formula  case  method  restoring force on SiCl at 9.77 fs [eV/Å]  restoring force on SiCl at 20.33 fs [eV/Å]  restoring force on SiCl at 34.08 fs [eV/Å]  restoring force on SiCl at 48.19 fs [eV/Å]  restoring force on SiCl at 69.14 fs [eV/Å]  restoring force on SiCl at 91.56 fs [eV/Å]
bare buckled-dimer Si(100)-p(2×2) + Cl (5.1 nm⁻²)  recoil ejection of SiCl from the surface, SiCl group with 3 Si–Si bonds to the solid and its Si at 1.94 Å below the outermost atom, launched as a whole with 9.406 eV along the outward normal, 1.18 nm² surface cell, T = 0 K, single trajectory  r2SCAN molecular dynamics  3.40  4.63  3.52  1.84  1.60  1.03